Calculated properties

hexagonal Ge3Sn3N8 (P-6) ((0001) biaxial strain, ε∥ = +2.4%, ε⊥ = 0) was studied in PET-MAD-S 1.6 (machine-learned potential), where its strain energy equals 14.59 meV atom⁻¹ and its average of the two in-plane principal stresses (tension taken as positive) equals 6.792 GPa.
trigonal Sn2CuAu (P3m1) (uniaxially strained by +2% along [0001], zero transverse strain) was studied in DFT (PBEsol) (remark: doubtful), where its strain energy equals 4.169 meV atom⁻¹ and its uniaxial tensile stress (negative in compression) equals 3.401 GPa.
Within MACE-MPA-0 (machine-learned potential), rhombohedral GeSi6 (R3m) ((0001) biaxial strain, ε = +2%) is found to have a strain energy of 9.458 meV atom⁻¹ and an average of the two in-plane principal stresses (tension taken as positive) of 3.514 GPa.
monoclinic SnSi4CGe4 (Cm) ((001) biaxial strain, ε = +0.8%) was studied in PET-MAD-S 1.6 (machine-learned potential), where its strain energy equals 1.301 meV atom⁻¹ and its average of the two in-plane principal stresses (tension taken as positive) equals 1.322 GPa.
trigonal GeBi4Te7 (P-3m1) (uniaxially strained by -2.25% along [1-100], zero transverse strain) was studied in rVV10, where its strain energy equals 4.093 meV atom⁻¹ and its uniaxial tensile stress (negative in compression) equals -1.713 GPa.
monoclinic NiTa3Si4 (Pm) ((001) biaxial strain, ε = -3%) was studied in PET-OMAD-S (machine-learned potential), where its strain energy equals 21.01 meV atom⁻¹ and its average of the two in-plane principal stresses (tension taken as positive) equals -6.286 GPa.
Within PET-OMat-S (machine-learned potential), orthorhombic Ni2PtFe (Pmmm) ((001) biaxial strain, ε∥ = +2.4%, ε⊥ = 0) is found to have a strain energy of 18.45 meV atom⁻¹ and an average of the two in-plane principal stresses (tension taken as positive) of 9.371 GPa.
orthorhombic TiSi2O6 (C222) ((100) biaxial strain, ε = +2.4%) was studied in rigid-ion Morse (force field), where its strain energy equals 9.754 meV atom⁻¹ and its average of the two in-plane principal stresses (tension taken as positive) equals 4.208 GPa.
orthorhombic SiGe (Pmna) (+4.5% shear deformation between [100] and [010]) was studied in GFN1-xTB (tight binding), where its strain energy equals 4.474 meV atom⁻¹ and its shearing stress equals 1.369 GPa.
Within CHGNet 0.3.0 (machine-learned potential), monoclinic Al3InNAs3 (Cm) ((001) biaxial strain, ε = +2%) is found to have a strain energy of 1.769 meV atom⁻¹ and an average of the two in-plane principal stresses (tension taken as positive) of 0.725 GPa.
Within GFN1-xTB (tight binding), rutile TiO2 (P4_2/mnm) (+1.5% shear deformation between [100] and [001]) is found to have a strain energy of 0.668 meV atom⁻¹ and a shearing stress of 1.531 GPa.
cubic AlFe2V (Fm-3m) ((110) biaxial strain, ε = -2%) was studied in DFT (PBE), where its strain energy equals 14.38 meV atom⁻¹ and its average of the two in-plane principal stresses (tension taken as positive) equals -10.06 GPa.
Within MACE-MPA-0 (machine-learned potential), beta-Pt2Si (-3% strain applied along the [1-100] axis) is found to have a strain energy of -0.279 meV atom⁻¹ and a uniaxial tensile stress (negative in compression) of -0.151 GPa.
α-cristobalite SiO2 (P41212) (+1.5% biaxial strain in the (001) plane, other dimensions held) was studied in non-SCC DFTB (tight binding), where its strain energy equals 1.397 meV atom⁻¹ and its average of the two in-plane principal stresses (tension taken as positive) equals 1.087 GPa.
orthorhombic In3P2As (C222) (+1.5% strain applied along the [010] axis) was studied in GFN1-xTB (tight binding), where its strain energy equals 0.751 meV atom⁻¹ and its uniaxial tensile stress (negative in compression) equals 0.613 GPa.
A sheet of GaSe (-3% uniaxial strain in its plane, at right angles to a shortest lattice vector) was studied in DFT (PBE), where its strain energy equals 6.073 meV atom⁻¹ and its σ2D (uniaxial, tensile positive) equals -2.081 N/m.
SiS2-type BeI2 (uniaxially strained by +1.6% along [001], zero transverse strain) was studied in PBE+D3(BJ) (remark: doubtful: a control may not isolate what it is meant to, or may not be quite as described), where its strain energy equals 0.780 meV atom⁻¹ and its uniaxial tensile stress (negative in compression) equals 0.499 GPa.
tetragonal ZrBa2S4 (I4/mmm) ((001) biaxial strain, ε = +1%) was studied in DFT (PBEsol), where its strain energy equals 2.135 meV atom⁻¹ and its average of the two in-plane principal stresses (tension taken as positive) equals 1.275 GPa.
monoclinic PdLaKO3 (C2/m) ((010) biaxial strain, ε = -0.8%) was studied in DFT (PBE), where its strain energy equals 1.108 meV atom⁻¹ and its average of the two in-plane principal stresses (tension taken as positive) equals -1.177 GPa.
Within DFT (PBE), an isolated sheet of Bi3Sb3Se2STe6 (uniaxially strained in-plane by +3%, normal to a shortest lattice vector) is found to have a strain energy of 3.954 meV atom⁻¹ and a σ2D (uniaxial, tensile positive) of 1.377 N/m.
Within rev-vdW-DF2, In3GaP2As2 (P-4m2) (+1.5% shear strain between [100] and [001]) is found to have a strain energy of 0.658 meV atom⁻¹ and a shearing stress of 0.549 GPa.
hexagonal MoTiN2 (P6_3/mmc) ((0001) biaxial strain, ε = -2%) was studied in MACE-MPA-0 (machine-learned potential), where its strain energy equals 19.44 meV atom⁻¹ and its average of the two in-plane principal stresses (tension taken as positive) equals -16.32 GPa.
An isolated sheet of PtZrS2Se2 (biaxial in-plane strain ε = +0.8%) was studied in DFT (PBEsol), where its strain energy equals 1.093 meV atom⁻¹ and its avg. in-plane σ2D (tension > 0) equals 0.683 N/m.
Within GFN1-xTB (tight binding), Ga6PAs5 (P3m1) (-2.4% biaxial strain in the (10-10) plane) is found to have a strain energy of 10.46 meV atom⁻¹ and an average of the two in-plane principal stresses (tension taken as positive) of -3.012 GPa.
cubic Al2CoIr (Fm-3m) (+1% strain applied along the [111] axis) was studied in MACE-MPA-0 (machine-learned potential), where its strain energy equals 1.253 meV atom⁻¹ and its uniaxial tensile stress (negative in compression) equals 3.087 GPa.
Within DFT (PBEsol), rhombohedral TiHfCd2O6 (R3) ((0001) biaxial strain, ε = +1%) is found to have a strain energy of 2.402 meV atom⁻¹ and an average of the two in-plane principal stresses (tension taken as positive) of 3.370 GPa.
A sheet of Nb5S8 (+3.2% biaxial strain in its plane) was studied in PET-OMAD-S (machine-learned potential), where its strain energy equals 22.63 meV atom⁻¹ and its avg. in-plane σ2D (tension > 0) equals 7.475 N/m.
KLaSiS4 (P21/m) (+1.2% biaxial strain in the (001) plane) was studied in vdW-DF-C09, where its strain energy equals 1.585 meV atom⁻¹ and its average of the two in-plane principal stresses (tension taken as positive) equals 0.847 GPa.
monoclinic InSc7N8 (C2/m) (uniaxially strained by +2.25% along [010], zero transverse strain) was studied in PET-OMAD-S (machine-learned potential), where its strain energy equals 6.210 meV atom⁻¹ and its uniaxial tensile stress (negative in compression) equals 7.453 GPa.
Within PET-OMAD-S (machine-learned potential), tetragonal NbTaNa2O6 (P4/m) ((001) biaxial strain, ε∥ = +3%, ε⊥ = 0) is found to have a strain energy of 17.87 meV atom⁻¹ and an average of the two in-plane principal stresses (tension taken as positive) of 7.486 GPa.
monoclinic AlGa3As3Sb (Cm) (+1.6% strain applied along the [001] axis) was studied in DFT (PBEsol), where its strain energy equals 1.858 meV atom⁻¹ and its uniaxial tensile stress (negative in compression) equals 1.603 GPa.
Within PET-OMat-S (machine-learned potential), a sheet of NbS2 (+2% biaxial strain in its plane) is found to have a strain energy of 10.50 meV atom⁻¹ and an avg. in-plane σ2D (tension > 0) of 2.454 N/m.